Simulation summary

ZnCdMg₂Se₂S₂ (space group Amm2)
functional: OFR2
hole mass (harmonic mean over directions): 0.465 m_e
energy of mixing from Mg2CdZnSe4 and Mg2CdZnS4 in the Amm2 structure: 7.636 meV/atom

Zn₂Sr₂OSe₂F₂ (space group I4/mmm)
functional: GGA-PBEsol
remark: doubtful
hole mass (harmonic mean over directions): 6.630 m_e

PtBa₂Se (space group P4/mmm)
functional: r²SCAN
hole mass (harmonic mean over directions): 0.351 m_e

NaSbTe2 (space group R3m)
functional: r²SCAN
hole mass (harmonic mean over directions): 0.515 m_e

AgBS₂ (space group C2/c)
functional: rVV10
hole mass (harmonic mean over directions): 0.740 m_e
shear modulus (Hill average): 16.12 GPa
Young's modulus (Hill average): 41.90 GPa
Poisson's ratio (Hill average): 0.300
longitudinal speed of sound in a polycrystal: 3.835 km/s

ZnSn₂Mg₃O₆ (space group Pm)
functional: HSE
remark: doubtful
hole mass (harmonic mean over directions): 2.305 m_e

GaAlY₂O₄S₂ (space group I4mm)
functional: rev-vdW-DF2
hole mass (harmonic mean over directions): 0.771 m_e
energy of mixing from YAlO2S and YGaO2S in the P4mm structure: 2.181 meV/atom

KRbGa2F6 (space group P1)
functional: PBEsol+D3(BJ)
remark: doubtful
hole mass (harmonic mean over directions): 5.195 m_e